Computed values

Compound	Space group	Functional	Remark	Density of electronic states g(E) within roughly 0.4 eV on either side of the Fermi level [states/eV per atom]
YZr4O9	P1	DFT-HSE06	doubtful: the average over energy may be far from the value at the Fermi level itself, and can even change the other way	0.182